First-principles data

Zr3Ti2NbN6 in P3m1 was studied in r²SCAN+SOC (remark: doubtful: it includes the strain energy of another functional's geometry), where its heat of formation equals -1.77 eV atom⁻¹. Within revTPSS, Sr6SnO8 in Fm-3m (remark: doubtful: it includes the strain energy of another functional's geometry) is found to have a heat of formation of -2.60 eV atom⁻¹.